DFT results

Task: estimate the r2SCAN result for an O atom (bonded to 2 In and 2 Zn; 3.55 Å from the defect) at an O vacancy (charge +2; the missing O was bonded to 1 In, 1 Ga and 1 Zn; nearest metals Zn at 2.3 Å, In at 3.3 Å, Ga at 3.3 Å and In at 3.6 Å) in amorphous InGaZnO4 of low density (4.75 g/cm³) (remark: such values missed their lab check; a learned potential made the glass).
Answer: NQCC C_Q for ¹⁷O -1.38 MHz and asymmetry ηQ of the quadrupole coupling tensor 0.64